Computed values

MgCaF4(001) surface (space group C2/c), 7.8 Å slab by HISS → ionization energy 9.91 eV
In4AlP5 (space group I-4m2), (100) surface, 6.1 Å film by HSE06 → ionization energy 5.67 eV